Computed values

According to GGA-PBEsol, NiAl4Ge (space group P4/mmm) has a compression modulus of 95 GPa.